Calculated properties

When Sc8Si3Te4Se in R-3m is calculated with HSEsol, the electronic DOS in a window of about ±0.4 eV centered on the Fermi energy is 0.257 states/eV per atom. When TaW4S8Se2 in No. 1 is calculated with HSE12s (remark: doubtful: the average over energy may be far from the value at the Fermi level itself, and can even change the other way), the electronic DOS in a window of about ±0.4 eV centered on the Fermi energy is 0.185 states/eV per atom. When A15 Mo3Pt in No. 223 is calculated with MS-B86bl, the electronic DOS in a window of about ±0.4 eV centered on the Fermi energy is 1.010 states/eV per atom. We ran LDA on CoAg3Ti2Al2 in No. 21 and found that its electronic DOS in a window of about ±0.4 eV centered on the Fermi energy is 0.673 states/eV per atom.